First-principles data

Compound & Symmetry & System & Method & Work function [eV] \\
\hline
intermetallic CoAg$_{3}$Zn$_{4}$(110) slab & P4/mmm & film thickness 6.0 Å & DFT-r2SCAN & 4.35 \\